We ran r2SCAN with half a core hole on an O atom (neighbours Ga at 2.02 Å (which has 5 O), Ga at 2.02 Å (5 O), In at 2.11 Å (5 O), In at 2.36 Å (6 O); 3.03 Å from the defect) at an O vacancy (charge 0; the missing O was bonded to 2 In and 2 Ga; nearest metals In at 1.8 Å, Ga at 1.8 Å, In at 2.1 Å, Ga at 2.3 Å and Ga at 3.7 Å) in amorphous indium gallium oxide with an atomic In:Ga ratio of 2:1 (1 eV broadening, energy scale calibrated to ZnO's measured peak) (remark: not checked against measurements; a learned potential made the glass) and found that its O K-edge XANES peak height (absolute cross section, peak 1 of 3) is 0.96 Mb, its X-ray absorption cross-section σ at the 2nd of 3 O K-edge peaks is 0.85 Mb and its σ_abs at the 3rd of 3 O K-edge peaks is 0.96 Mb.
When an O atom (neighbours Zn at 2.08 Å (which has 4 O), In at 2.15 Å (6 O), In at 2.18 Å (6 O), In at 2.23 Å (6 O); 2.7 Å from the defect) at an O vacancy (charge +2; the missing O was bonded to 1 Ga and 3 Zn; nearest metals Zn at 2.4 Å, Zn at 2.5 Å, Zn at 2.6 Å, Ga at 2.7 Å and In at 3.1 Å) in non-crystalline In–Ga–Zn oxide with [In]:[Ga]:[Zn] = 3:2:1 (1 eV broadening, energy scale calibrated to ZnO's measured peak) is calculated with LAK with a full core hole on r2SCAN geometries (remark: not checked against measurements; a learned potential made the glass), the O K-edge XANES peak height (absolute cross section, peak 1 of 3) is 1.12 Mb, the X-ray absorption cross-section σ at the 2nd of 3 O K-edge peaks is 0.65 Mb and the σ_abs at the 3rd of 3 O K-edge peaks is 0.64 Mb.
When an O atom (neighbours Ga at 1.90 Å (which has 4 O), Zn at 2.01 Å (4 O), Zn at 2.06 Å (4 O), Zn at 2.12 Å (4 O)) in amorphous gallium zinc oxide with an atomic Ga:Zn ratio of 1:1 (defect-free, quenched sample 8, 1 eV broadening, energy scale calibrated to ZnO's measured peak) is calculated with r2SCAN with half a core hole (remark: not checked against measurements; a learned potential made the glass), the O K-edge XANES peak height (absolute cross section, peak 1 of 2) is 1.64 Mb and the X-ray absorption cross-section σ at the 2nd of 2 O K-edge peaks is 1.03 Mb.
When an O atom (neighbours Ga at 1.82 Å (which has 4 O), In at 2.11 Å (5 O), In at 2.11 Å (5 O)) in a-InGaZnO₄ (low density, 4.75 g/cc) (defect-free, quenched sample 5, 1 eV broadening, energy scale calibrated to ZnO's measured peak) is calculated with r2SCAN with a full core hole (remark: not checked against measurements; a learned potential made the glass), the O K-edge XANES peak height (absolute cross section, peak 1 of 4) is 0.99 Mb, the X-ray absorption cross-section σ at the 2nd of 4 O K-edge peaks is 0.78 Mb, the σ_abs at the 3rd of 4 O K-edge peaks is 0.75 Mb and the O K-edge absorption cross section at the 4th of 4 peaks is 0.39 Mb.
We ran r2SCAN with a full core hole on an O atom (neighbours In at 2.11 Å (which has 5 O), In at 2.15 Å (5 O), In at 2.19 Å (6 O)) in a-In₂O₃ (defect-free, quenched sample 7, 1 eV broadening, energy scale calibrated to ZnO's measured peak) (remark: not checked against measurements; a learned potential made the glass) and found that its O K-edge XANES peak height (absolute cross section, peak 1 of 2) is 1.04 Mb and its X-ray absorption cross-section σ at the 2nd of 2 O K-edge peaks is 0.75 Mb.
We ran LAK with a full core hole on r2SCAN geometries on an O atom (neighbours Zn at 1.92 Å (which has 4 O), Zn at 1.92 Å (3 O), Zn at 1.99 Å (4 O), Zn at 2.08 Å (4 O)) in amorphous gallium zinc oxide with an atomic Ga:Zn ratio of 1:5 (defect-free, quenched sample 5, 1 eV broadening, energy scale calibrated to ZnO's measured peak) (remark: not checked against measurements; a learned potential made the glass) and found that its O K-edge XANES peak height (absolute cross section, peak 1 of 2) is 1.19 Mb and its X-ray absorption cross-section σ at the 2nd of 2 O K-edge peaks is 0.42 Mb.
When an O atom (neighbours Ga at 1.85 Å (which has 4 O), In at 2.10 Å (5 O), In at 2.16 Å (5 O)) in amorphous indium gallium oxide with an atomic In:Ga ratio of 1:2 (defect-free, quenched sample 5, 1 eV broadening, energy scale calibrated to ZnO's measured peak) is calculated with r2SCAN with half a core hole (remark: not checked against measurements; a learned potential made the glass), the O K-edge XANES peak height (absolute cross section, peak 1 of 4) is 1.15 Mb, the X-ray absorption cross-section σ at the 2nd of 4 O K-edge peaks is 1.09 Mb, the σ_abs at the 3rd of 4 O K-edge peaks is 0.82 Mb and the O K-edge absorption cross section at the 4th of 4 peaks is 0.44 Mb.
When an O atom (neighbours Ga at 1.83 Å (which has 4 O), Ga at 1.83 Å (4 O), Ga at 2.08 Å (5 O)) in amorphous gallium zinc oxide with an atomic Ga:Zn ratio of 1:2 (defect-free, quenched sample 1, 1 eV broadening, energy scale calibrated to ZnO's measured peak) is calculated with r2SCAN with half a core hole (remark: not checked against measurements; a learned potential made the glass), the O K-edge XANES peak height (absolute cross section, peak 1 of 4) is 1.08 Mb, the X-ray absorption cross-section σ at the 2nd of 4 O K-edge peaks is 0.85 Mb, the σ_abs at the 3rd of 4 O K-edge peaks is 0.90 Mb and the O K-edge absorption cross section at the 4th of 4 peaks is 0.43 Mb.
When an O atom (neighbours Zn at 1.97 Å (which has 4 O), Zn at 1.97 Å (4 O), In at 2.17 Å (6 O), In at 2.30 Å (6 O)) in amorphous indium zinc oxide with an atomic In:Zn ratio of 2:1 (defect-free, quenched sample 2, 1 eV broadening, energy scale calibrated to ZnO's measured peak) is calculated with LAK with a full core hole on r2SCAN geometries (remark: not checked against measurements; a learned potential made the glass), the O K-edge XANES peak height (absolute cross section, peak 1 of 3) is 1.36 Mb, the X-ray absorption cross-section σ at the 2nd of 3 O K-edge peaks is 0.65 Mb and the σ_abs at the 3rd of 3 O K-edge peaks is 0.41 Mb.
We ran r2SCAN with a full core hole on an O atom (neighbours Ga at 1.77 Å (which has 4 O), Zn at 1.88 Å (4 O), Zn at 1.97 Å (4 O)) in amorphous In-Ga-Zn oxide (In:Ga:Zn = 2:1:3) (defect-free, quenched sample 2, 1 eV broadening, energy scale calibrated to ZnO's measured peak) (remark: not checked against measurements; a learned potential made the glass) and found that its O K-edge XANES peak height (absolute cross section, peak 1 of 2) is 1.13 Mb and its X-ray absorption cross-section σ at the 2nd of 2 O K-edge peaks is 0.54 Mb.
We ran LAK with a full core hole on r2SCAN geometries on an O atom (neighbours Ga at 1.83 Å (which has 4 O), Ga at 1.87 Å (4 O), Ga at 2.02 Å (6 O); 3.39 Å from the defect) at an O vacancy (charge +2; the missing O was bonded to 1 In and 2 Ga; nearest metals Ga at 2.6 Å, In at 2.7 Å, Ga at 3.1 Å, Ga at 3.3 Å and Zn at 3.4 Å) in non-crystalline In–Ga–Zn oxide with [In]:[Ga]:[Zn] = 1:4:1 (1 eV broadening, energy scale calibrated to ZnO's measured peak) (remark: not checked against measurements; a learned potential made the glass; includes a lasting rearrangement of the glass) and found that its O K-edge XANES peak height (absolute cross section, peak 1 of 2) is 1.23 Mb and its X-ray absorption cross-section σ at the 2nd of 2 O K-edge peaks is 0.93 Mb.
When an O atom (neighbours Zn at 1.84 Å (which has 3 O), Zn at 1.89 Å (4 O), In at 2.07 Å (5 O); 2.65 Å from the defect) at an O vacancy (charge 0; the missing O was bonded to 3 In and 1 Zn; nearest metals In at 1.8 Å, In at 2.1 Å, Zn at 2.4 Å, In at 2.4 Å and Ga at 2.9 Å) in amorphous In-Ga-Zn oxide (In:Ga:Zn = 3:1:1) (1 eV broadening, energy scale calibrated to ZnO's measured peak) is calculated with LAK with a full core hole on r2SCAN geometries (remark: not checked against measurements; a learned potential made the glass), the O K-edge XANES peak height (absolute cross section, peak 1 of 3) is 0.94 Mb, the X-ray absorption cross-section σ at the 2nd of 3 O K-edge peaks is 0.97 Mb and the σ_abs at the 3rd of 3 O K-edge peaks is 0.59 Mb.
When an O atom (neighbours Ga at 1.82 Å (which has 4 O), Ga at 1.84 Å (4 O), Ga at 1.99 Å (5 O)) in amorphous Ga-Zn oxide (Ga:Zn = 2:1) (defect-free, quenched sample 3, 1 eV broadening, energy scale calibrated to ZnO's measured peak) is calculated with r2SCAN with half a core hole (remark: not checked against measurements; a learned potential made the glass), the O K-edge XANES peak height (absolute cross section, peak 1 of 2) is 1.26 Mb and the X-ray absorption cross-section σ at the 2nd of 2 O K-edge peaks is 0.74 Mb.
When an O atom (neighbours Ga at 1.90 Å (which has 3 O), In at 2.15 Å (6 O), In at 2.20 Å (5 O); 3.25 Å from the defect) at an O vacancy (charge 0; the missing O was bonded to 2 Ga and 1 Zn; nearest metals Ga at 1.6 Å, Ga at 1.7 Å, Zn at 2.7 Å, Ga at 3.4 Å and Zn at 3.5 Å) in non-crystalline In–Ga–Zn oxide with [In]:[Ga]:[Zn] = 2:3:1 (1 eV broadening, energy scale calibrated to ZnO's measured peak) is calculated with LAK with a full core hole on r2SCAN geometries (remark: not checked against measurements; a learned potential made the glass), the O K-edge XANES peak height (absolute cross section, peak 1 of 3) is 0.91 Mb, the X-ray absorption cross-section σ at the 2nd of 3 O K-edge peaks is 1.02 Mb and the σ_abs at the 3rd of 3 O K-edge peaks is 0.42 Mb.
We ran r2SCAN with a full core hole on an O atom (neighbours Ga at 1.89 Å (which has 3 O), Ga at 1.98 Å (5 O), Ga at 2.06 Å (5 O); 3.02 Å from the defect) at an O vacancy (charge 0; the missing O was bonded to 3 Ga and 1 Zn; nearest metals Ga at 1.4 Å, Ga at 1.8 Å, Zn at 2.6 Å, Ga at 2.8 Å and Ga at 3.5 Å) in amorphous gallium zinc oxide with an atomic Ga:Zn ratio of 5:1 (1 eV broadening, energy scale calibrated to ZnO's measured peak) (remark: not checked against measurements; a learned potential made the glass; includes a lasting rearrangement of the glass) and found that its O K-edge XANES peak height (absolute cross section, peak 1 of 3) is 0.92 Mb, its X-ray absorption cross-section σ at the 2nd of 3 O K-edge peaks is 1.05 Mb and its σ_abs at the 3rd of 3 O K-edge peaks is 0.37 Mb.
We ran r2SCAN with a full core hole on an O atom (neighbours Zn at 1.94 Å (which has 4 O), Zn at 1.96 Å (4 O), Zn at 1.96 Å (4 O), Zn at 2.03 Å (5 O)) in amorphous indium zinc oxide with an atomic In:Zn ratio of 1:5 (defect-free, quenched sample 5, 1 eV broadening, energy scale calibrated to ZnO's measured peak) (remark: not checked against measurements; a learned potential made the glass) and found that its O K-edge XANES peak height (absolute cross section, peak 1 of 3) is 1.13 Mb, its X-ray absorption cross-section σ at the 2nd of 3 O K-edge peaks is 1.06 Mb and its σ_abs at the 3rd of 3 O K-edge peaks is 0.49 Mb.